r2SCAN predicts that an O vacancy holding one H (charge 0; as H on metal; the missing O was bonded to 3 Ga; nearest metals Ga at 1.7 Å, Ga at 1.8 Å, Ga at 1.9 Å, Ga at 3.3 Å and Ga at 3.3 Å) in amorphous Ga₂O₃ (a-Ga₂O₃) (remark: not checked against measurements; a learned potential made the glass; this form is never the stable one in HSE06) has an overall ESR hyperfine broadening from In, Ga and H nuclei (standard deviation σ) of 116.7 mT, a root-mean-square width of the entire electron spin resonance spectrum arising from indium, gallium and hydrogen hyperfine interactions (neglecting the nucleus that broadens it most) of 26.6 mT and a spin-density participation ratio normalised to a cell of about 180 atoms of 0.033.
r2SCAN gives an O vacancy (charge +1; the missing O was bonded to 2 In, 1 Ga and 1 Zn; nearest metals Ga at 1.8 Å, In at 2.3 Å, In at 2.4 Å, Zn at 2.5 Å and Ga at 3.2 Å) in amorphous indium gallium zinc oxide with an atomic ratio of In:Ga:Zn = 2:1:3 (remark: not checked against measurements; a learned potential made the glass; it may ionize in a larger cell; this form is never the stable one in HSE06) an overall ESR hyperfine broadening from In, Ga and H nuclei (standard deviation σ) of 72.2 mT, a root-mean-square width of the entire electron spin resonance spectrum arising from indium, gallium and hydrogen hyperfine interactions (neglecting the nucleus that broadens it most) of 60.0 mT and a spin-density participation ratio normalised to a cell of about 160 atoms of 0.116.
LAK on r2SCAN geometries gives an O vacancy holding one H (charge 0; as H on metal; the missing O was bonded to 3 Ga; nearest metals Ga at 1.8 Å, Ga at 1.9 Å, Ga at 2.8 Å, Ga at 2.9 Å and Zn at 3.4 Å) in amorphous oxide of Ga and Zn in the atomic ratio 5:1 (remark: not checked against measurements; a learned potential made the glass; the structure isn't a minimum in HSE06; this form is never the stable one in HSE06) an overall ESR hyperfine broadening from In, Ga and H nuclei (standard deviation σ) of 77.9 mT, a root-mean-square width of the entire electron spin resonance spectrum arising from indium, gallium and hydrogen hyperfine interactions (neglecting the nucleus that broadens it most) of 14.3 mT and a spin-density participation ratio normalised to a cell of about 170 atoms of 0.043.
HSE06 on r2SCAN geometries predicts that an O vacancy (charge +1; the missing O was bonded to 2 Ga and 1 Zn; nearest metals Ga at 1.7 Å, Zn at 2.0 Å, Ga at 2.3 Å, Zn at 3.0 Å and In at 3.1 Å) in amorphous indium gallium zinc oxide with an atomic ratio of In:Ga:Zn = 2:1:2 (remark: not checked against measurements; a learned potential made the glass; it may ionize in a larger cell; this form is never the stable one in HSE06) has an overall ESR hyperfine broadening from In, Ga and H nuclei (standard deviation σ) of 92.2 mT, a root-mean-square width of the entire electron spin resonance spectrum arising from indium, gallium and hydrogen hyperfine interactions (neglecting the nucleus that broadens it most) of 27.9 mT and a spin-density participation ratio normalised to a cell of about 160 atoms of 0.038.
HSE06 on r2SCAN geometries gives an O vacancy (charge +1; the missing O was bonded to 1 In and 2 Ga; nearest metals In at 1.6 Å, Ga at 2.6 Å, Ga at 3.1 Å, Zn at 3.3 Å and Ga at 3.4 Å) in amorphous indium gallium zinc oxide with an atomic ratio of In:Ga:Zn = 1:4:1 (remark: not checked against measurements; a learned potential made the glass; this form is never the stable one in HSE06) an overall ESR hyperfine broadening from In, Ga and H nuclei (standard deviation σ) of 731.8 mT, a root-mean-square width of the entire electron spin resonance spectrum arising from indium, gallium and hydrogen hyperfine interactions (neglecting the nucleus that broadens it most) of 13.3 mT and a spin-density participation ratio normalised to a cell of about 170 atoms of 0.019.
LAK on r2SCAN geometries gives an O vacancy (charge +1; the missing O was bonded to 1 Ga and 2 Zn; nearest metals Ga at 1.8 Å, Zn at 2.0 Å, Zn at 2.4 Å, Zn at 3.5 Å and Zn at 3.7 Å) in amorphous In-Ga-Zn oxide (In:Ga:Zn = 1:1:2) (remark: not checked against measurements; a learned potential made the glass; this form is never the stable one in HSE06) an overall ESR hyperfine broadening from In, Ga and H nuclei (standard deviation σ) of 58.6 mT, a root-mean-square width of the entire electron spin resonance spectrum arising from indium, gallium and hydrogen hyperfine interactions (neglecting the nucleus that broadens it most) of 8.2 mT and a spin-density participation ratio normalised to a cell of about 160 atoms of 0.050.
HSE06 on r2SCAN geometries predicts that an O vacancy (charge +1; the missing O was bonded to 4 In; nearest metals In at 2.2 Å, In at 2.3 Å, In at 2.3 Å, Ga at 3.3 Å and Ga at 3.6 Å) in amorphous In-Ga oxide (In:Ga = 1:2) (remark: not checked against measurements; a learned potential made the glass; it may ionize in a larger cell; this form is never the stable one in HSE06) has an overall ESR hyperfine broadening from In, Ga and H nuclei (standard deviation σ) of 310.9 mT, a root-mean-square width of the entire electron spin resonance spectrum arising from indium, gallium and hydrogen hyperfine interactions (neglecting the nucleus that broadens it most) of 137.3 mT and a spin-density participation ratio normalised to a cell of about 180 atoms of 0.058.
LAK on r2SCAN geometries predicts that an O vacancy holding one H (charge 0; as H on metal; the missing O was bonded to 2 Ga and 1 Zn; nearest metals Ga at 1.8 Å, Ga at 2.0 Å, Zn at 2.3 Å, In at 3.4 Å and In at 3.9 Å) in amorphous InGaZnO4 of low density (5.24 g/cm³) (remark: not checked against measurements; a learned potential made the glass; it may ionize in a larger cell; this form is never the stable one in HSE06) has an overall ESR hyperfine broadening from In, Ga and H nuclei (standard deviation σ) of 173.4 mT, a root-mean-square width of the entire electron spin resonance spectrum arising from indium, gallium and hydrogen hyperfine interactions (neglecting the nucleus that broadens it most) of 18.4 mT and a spin-density participation ratio normalised to a cell of about 170 atoms of 0.024.
r2SCAN predicts that an O vacancy (charge +1; the missing O was bonded to 2 In and 2 Ga; nearest metals Ga at 2.1 Å, In at 2.2 Å, In at 2.2 Å, Ga at 2.6 Å and Ga at 3.1 Å) in amorphous In-Ga oxide (In:Ga = 1:5) (remark: not checked against measurements; a learned potential made the glass; this form is never the stable one in HSE06) has an overall ESR hyperfine broadening from In, Ga and H nuclei (standard deviation σ) of 247.0 mT, a root-mean-square width of the entire electron spin resonance spectrum arising from indium, gallium and hydrogen hyperfine interactions (neglecting the nucleus that broadens it most) of 133.0 mT and a spin-density participation ratio normalised to a cell of about 180 atoms of 0.069.
r2SCAN predicts that an O vacancy (charge +1; the missing O was bonded to 4 Zn; nearest metals Zn at 1.9 Å, Zn at 2.1 Å, Zn at 2.3 Å, Zn at 2.4 Å and Zn at 3.4 Å) in amorphous oxide of In and Zn in the atomic ratio 1:3 (remark: not checked against measurements; a learned potential made the glass; the structure isn't a minimum in HSE06; it may ionize in a larger cell; this form is never the stable one in HSE06) has an overall ESR hyperfine broadening from In, Ga and H nuclei (standard deviation σ) of 12.7 mT, a root-mean-square width of the entire electron spin resonance spectrum arising from indium, gallium and hydrogen hyperfine interactions (neglecting the nucleus that broadens it most) of 10.1 mT and a spin-density participation ratio normalised to a cell of about 150 atoms of 0.102.
r2SCAN predicts that an O vacancy (charge +1; the missing O was bonded to 2 Ga and 2 Zn; nearest metals Zn at 1.9 Å, Ga at 2.0 Å, Ga at 2.5 Å, Zn at 2.6 Å and Zn at 3.1 Å) in amorphous Ga-Zn oxide (Ga:Zn = 1:1) (remark: not checked against measurements; a learned potential made the glass; this form is never the stable one in HSE06) has an overall ESR hyperfine broadening from In, Ga and H nuclei (standard deviation σ) of 32.4 mT, a root-mean-square width of the entire electron spin resonance spectrum arising from indium, gallium and hydrogen hyperfine interactions (neglecting the nucleus that broadens it most) of 3.7 mT and a spin-density participation ratio normalised to a cell of about 160 atoms of 0.053.
HSE06 on r2SCAN geometries gives an O vacancy (charge +1; the missing O was bonded to 4 In; nearest metals In at 2.1 Å, In at 2.2 Å, In at 2.5 Å, In at 2.6 Å and In at 3.6 Å) in amorphous indium gallium zinc oxide with an atomic ratio of In:Ga:Zn = 3:1:1 (remark: not checked against measurements; a learned potential made the glass; the structure isn't a minimum in HSE06; this form is never the stable one in HSE06) an overall ESR hyperfine broadening from In, Ga and H nuclei (standard deviation σ) of 279.6 mT, a root-mean-square width of the entire electron spin resonance spectrum arising from indium, gallium and hydrogen hyperfine interactions (neglecting the nucleus that broadens it most) of 167.0 mT and a spin-density participation ratio normalised to a cell of about 170 atoms of 0.049.
LAK on r2SCAN geometries predicts that interstitial H (charge 0; as H on metal; nearest metals In at 2.2 Å, Ga at 2.7 Å, Ga at 2.9 Å, Zn at 3.0 Å and Zn at 3.0 Å) in amorphous In-Ga-Zn oxide (In:Ga:Zn = 1:3:2) (remark: not checked against measurements; a learned potential made the glass; this form is never the stable one in HSE06) has an overall ESR hyperfine broadening from In, Ga and H nuclei (standard deviation σ) of 42.2 mT, a root-mean-square width of the entire electron spin resonance spectrum arising from indium, gallium and hydrogen hyperfine interactions (neglecting the nucleus that broadens it most) of 22.2 mT and a spin-density participation ratio normalised to a cell of about 170 atoms of 0.022.
r2SCAN gives interstitial H (charge 0; as H on metal; nearest metals Zn at 2.0 Å, Zn at 2.1 Å, Ga at 2.8 Å, Zn at 2.9 Å and Ga at 3.0 Å) in amorphous indium gallium zinc oxide with an atomic ratio of In:Ga:Zn = 2:2:1 (remark: not checked against measurements; a learned potential made the glass; this form is never the stable one in HSE06) an overall ESR hyperfine broadening from In, Ga and H nuclei (standard deviation σ) of 21.0 mT, a root-mean-square width of the entire electron spin resonance spectrum arising from indium, gallium and hydrogen hyperfine interactions (neglecting the nucleus that broadens it most) of 1.7 mT and a spin-density participation ratio normalised to a cell of about 170 atoms of 0.024.
LAK on r2SCAN geometries predicts that an O vacancy (charge +1; the missing O was bonded to 1 Ga and 2 Zn; nearest metals Ga at 1.6 Å, Zn at 1.7 Å, Zn at 2.6 Å, Ga at 3.0 Å and Zn at 3.7 Å) in amorphous indium gallium zinc oxide with an atomic ratio of In:Ga:Zn = 1:3:6 (remark: not checked against measurements; a learned potential made the glass; this form is never the stable one in HSE06) has an overall ESR hyperfine broadening from In, Ga and H nuclei (standard deviation σ) of 38.0 mT, a root-mean-square width of the entire electron spin resonance spectrum arising from indium, gallium and hydrogen hyperfine interactions (neglecting the nucleus that broadens it most) of 0.7 mT and a spin-density participation ratio normalised to a cell of about 150 atoms of 0.049.
HSE06 on r2SCAN geometries predicts that interstitial H (charge 0; with a neutral H atom or a hole on O) in amorphous In-Ga-Zn oxide (In:Ga:Zn = 5:1:6) (remark: not checked against measurements; a learned potential made the glass; such forms are almost never the stable ones; most sites ionize in HSE06) has a second-moment width √M2 of the whole EPR spectrum from In, Ga and H hyperfine couplings (mean value for 10 sites) of 18.0 mT, a SD of the complete ESR hyperfine pattern from In, Ga and H (minimum of 10 sites) of 9.5 mT, a standard deviation σ of the entire electron paramagnetic resonance spectrum due to indium, gallium and hydrogen hyperfine splittings, largest of 10 sites of 27.1 mT and a 1σ spread of ΔB_rms for the full ESR pattern from In, Ga and H hyperfine splittings (10 sites) of 5.4 mT.
LAK on r2SCAN geometries gives an O vacancy (charge +1; the missing O was bonded to 3 In and 1 Ga; nearest metals In at 1.9 Å, Ga at 2.2 Å, In at 2.7 Å, In at 3.4 Å and In at 3.6 Å) in amorphous In-Ga-Zn oxide (In:Ga:Zn = 2:1:1) (remark: not checked against measurements; a learned potential made the glass; this form is never the stable one in HSE06) an overall ESR hyperfine broadening from In, Ga and H nuclei (standard deviation σ) of 198.2 mT, a root-mean-square width of the entire electron spin resonance spectrum arising from indium, gallium and hydrogen hyperfine interactions (neglecting the nucleus that broadens it most) of 26.4 mT and a spin-density participation ratio normalised to a cell of about 170 atoms of 0.055.
HSE06 on r2SCAN geometries gives an O vacancy (charge +1; the missing O was bonded to 2 Ga and 2 Zn; nearest metals Ga at 1.8 Å, Zn at 2.1 Å, Ga at 2.4 Å, Zn at 2.5 Å and Ga at 3.4 Å) in amorphous oxide of Ga and Zn in the atomic ratio 2:1 (remark: not checked against measurements; a learned potential made the glass; this form is never the stable one in HSE06) an overall ESR hyperfine broadening from In, Ga and H nuclei (standard deviation σ) of 124.3 mT, a root-mean-square width of the entire electron spin resonance spectrum arising from indium, gallium and hydrogen hyperfine interactions (neglecting the nucleus that broadens it most) of 2.8 mT and a spin-density participation ratio normalised to a cell of about 170 atoms of 0.023.
r2SCAN predicts that an O vacancy (charge +1; the missing O was bonded to 3 In; nearest metals In at 2.1 Å, In at 2.1 Å, In at 2.5 Å, Zn at 2.9 Å and In at 3.3 Å) in amorphous indium gallium zinc oxide with an atomic ratio of In:Ga:Zn = 4:2:3 (remark: not checked against measurements; a learned potential made the glass; it may ionize in a larger cell; this form is never the stable one in HSE06) has an overall ESR hyperfine broadening from In, Ga and H nuclei (standard deviation σ) of 223.7 mT, a root-mean-square width of the entire electron spin resonance spectrum arising from indium, gallium and hydrogen hyperfine interactions (neglecting the nucleus that broadens it most) of 107.7 mT and a spin-density participation ratio normalised to a cell of about 170 atoms of 0.077.
LAK on r2SCAN geometries gives interstitial H (charge 0; as H on metal; nearest metals Zn at 1.7 Å, In at 2.7 Å, In at 2.9 Å, Zn at 2.9 Å and In at 3.5 Å) in amorphous indium gallium zinc oxide with an atomic ratio of In:Ga:Zn = 5:1:3 (remark: not checked against measurements; a learned potential made the glass; the structure isn't a minimum in HSE06; this form is never the stable one in HSE06) an overall ESR hyperfine broadening from In, Ga and H nuclei (standard deviation σ) of 20.4 mT, a root-mean-square width of the entire electron spin resonance spectrum arising from indium, gallium and hydrogen hyperfine interactions (neglecting the nucleus that broadens it most) of 10.1 mT and a spin-density participation ratio normalised to a cell of about 170 atoms of 0.034.
LAK on r2SCAN geometries predicts that an O vacancy (charge +1; the missing O was bonded to 3 In; nearest metals In at 2.1 Å, In at 2.4 Å, In at 3.2 Å, In at 3.3 Å and Ga at 3.5 Å) in amorphous indium gallium zinc oxide with an atomic ratio of In:Ga:Zn = 3:2:1 (remark: not checked against measurements; a learned potential made the glass; it may ionize in a larger cell; this form is never the stable one in HSE06) has an overall ESR hyperfine broadening from In, Ga and H nuclei (standard deviation σ) of 244.7 mT, a root-mean-square width of the entire electron spin resonance spectrum arising from indium, gallium and hydrogen hyperfine interactions (neglecting the nucleus that broadens it most) of 79.0 mT and a spin-density participation ratio normalised to a cell of about 170 atoms of 0.108.
HSE06 on r2SCAN geometries gives an O vacancy (charge +1; the missing O was bonded to 4 In; nearest metals In at 2.2 Å, In at 2.3 Å, In at 2.4 Å and In at 2.7 Å) in amorphous indium gallium zinc oxide with an atomic ratio of In:Ga:Zn = 10:1:1 (remark: not checked against measurements; a learned potential made the glass; it may ionize in a larger cell; this form is never the stable one in HSE06) an overall ESR hyperfine broadening from In, Ga and H nuclei (standard deviation σ) of 238.4 mT, a root-mean-square width of the entire electron spin resonance spectrum arising from indium, gallium and hydrogen hyperfine interactions (neglecting the nucleus that broadens it most) of 87.5 mT and a spin-density participation ratio normalised to a cell of about 180 atoms of 0.092.
r2SCAN gives an O vacancy (charge +1; the missing O was bonded to 1 Ga and 2 Zn; nearest metals Ga at 1.8 Å, Zn at 1.9 Å, Zn at 2.0 Å, Zn at 3.2 Å and Ga at 3.2 Å) in amorphous Ga-Zn oxide (Ga:Zn = 1:5) (remark: not checked against measurements; a learned potential made the glass; this form is never the stable one in HSE06) an overall ESR hyperfine broadening from In, Ga and H nuclei (standard deviation σ) of 21.2 mT, a root-mean-square width of the entire electron spin resonance spectrum arising from indium, gallium and hydrogen hyperfine interactions (neglecting the nucleus that broadens it most) of 1.6 mT and a spin-density participation ratio normalised to a cell of about 150 atoms of 0.082.
r2SCAN gives an O vacancy (charge +1; the missing O was bonded to 3 In and 1 Ga; nearest metals Ga at 1.8 Å, In at 2.3 Å, In at 2.4 Å, In at 3.2 Å and In at 3.7 Å) in amorphous oxide of In and Ga in the atomic ratio 3:1 (remark: not checked against measurements; a learned potential made the glass; it may ionize in a larger cell; this form is never the stable one in HSE06) an overall ESR hyperfine broadening from In, Ga and H nuclei (standard deviation σ) of 73.4 mT, a root-mean-square width of the entire electron spin resonance spectrum arising from indium, gallium and hydrogen hyperfine interactions (neglecting the nucleus that broadens it most) of 45.2 mT and a spin-density participation ratio normalised to a cell of about 180 atoms of 0.057.
HSE06 on r2SCAN geometries gives an O vacancy holding one H (charge 0; as H on metal; the missing O was bonded to 2 Ga and 1 Zn; nearest metals Zn at 2.1 Å, In at 2.1 Å, In at 2.5 Å, Ga at 3.2 Å and Ga at 3.6 Å) in amorphous In-Ga-Zn oxide (In:Ga:Zn = 2:3:1) (remark: not checked against measurements; a learned potential made the glass; this form is never the stable one in HSE06) an overall ESR hyperfine broadening from In, Ga and H nuclei (standard deviation σ) of 626.0 mT, a root-mean-square width of the entire electron spin resonance spectrum arising from indium, gallium and hydrogen hyperfine interactions (neglecting the nucleus that broadens it most) of 13.1 mT and a spin-density participation ratio normalised to a cell of about 170 atoms of 0.025.
r2SCAN gives an O vacancy (charge +1; the missing O was bonded to 1 In and 2 Ga; nearest metals Ga at 2.1 Å, Ga at 2.5 Å, In at 2.6 Å, In at 3.3 Å and Ga at 3.3 Å) in amorphous oxide of In and Ga in the atomic ratio 2:1 (remark: not checked against measurements; a learned potential made the glass; it may ionize in a larger cell; this form is never the stable one in HSE06) an overall ESR hyperfine broadening from In, Ga and H nuclei (standard deviation σ) of 103.5 mT, a root-mean-square width of the entire electron spin resonance spectrum arising from indium, gallium and hydrogen hyperfine interactions (neglecting the nucleus that broadens it most) of 52.5 mT and a spin-density participation ratio normalised to a cell of about 180 atoms of 0.040.
r2SCAN gives an O vacancy (charge +1; the missing O was bonded to 3 In; nearest metals In at 1.9 Å, In at 2.0 Å, In at 2.1 Å, In at 3.5 Å and In at 3.8 Å) in amorphous oxide of In and Zn in the atomic ratio 5:1 (remark: not checked against measurements; a learned potential made the glass; it may ionize in a larger cell; this form is never the stable one in HSE06) an overall ESR hyperfine broadening from In, Ga and H nuclei (standard deviation σ) of 177.6 mT, a root-mean-square width of the entire electron spin resonance spectrum arising from indium, gallium and hydrogen hyperfine interactions (neglecting the nucleus that broadens it most) of 116.2 mT and a spin-density participation ratio normalised to a cell of about 170 atoms of 0.126.
r2SCAN predicts that interstitial H (charge 0; as H on metal; nearest metals Zn at 1.7 Å, Zn at 1.7 Å, Zn at 2.6 Å, Zn at 2.8 Å and Zn at 2.9 Å) in amorphous oxide of In and Zn in the atomic ratio 1:5 (remark: not checked against measurements; a learned potential made the glass; this form is never the stable one in HSE06) has an overall ESR hyperfine broadening from In, Ga and H nuclei (standard deviation σ) of 12.6 mT, a root-mean-square width of the entire electron spin resonance spectrum arising from indium, gallium and hydrogen hyperfine interactions (neglecting the nucleus that broadens it most) of 3.8 mT and a spin-density participation ratio normalised to a cell of about 150 atoms of 0.063.
r2SCAN predicts that an O vacancy (charge +1; the missing O was bonded to 2 In and 2 Zn; nearest metals In at 1.8 Å, Zn at 2.0 Å, In at 2.6 Å, Zn at 3.0 Å and Zn at 3.0 Å) in amorphous oxide of In and Zn in the atomic ratio 1:2 (remark: not checked against measurements; a learned potential made the glass; this form is never the stable one in HSE06) has an overall ESR hyperfine broadening from In, Ga and H nuclei (standard deviation σ) of 272.5 mT, a root-mean-square width of the entire electron spin resonance spectrum arising from indium, gallium and hydrogen hyperfine interactions (neglecting the nucleus that broadens it most) of 4.7 mT and a spin-density participation ratio normalised to a cell of about 160 atoms of 0.060.
HSE06 on r2SCAN geometries predicts that an O vacancy (charge +1) in amorphous oxide of Ga and Zn in the atomic ratio 1:2 (remark: not checked against measurements; a learned potential made the glass; such forms are almost never the stable ones; some sites may ionize in a larger cell; some sites aren't minima in HSE06) has a second-moment width √M2 of the whole EPR spectrum from In, Ga and H hyperfine couplings (mean value for 26 sites) of 51.5 mT, a SD of the complete ESR hyperfine pattern from In, Ga and H (minimum of 26 sites) of 1.0 mT, a standard deviation σ of the entire electron paramagnetic resonance spectrum due to indium, gallium and hydrogen hyperfine splittings, largest of 26 sites of 151.0 mT and a 1σ spread of ΔB_rms for the full ESR pattern from In, Ga and H hyperfine splittings (26 sites) of 38.3 mT.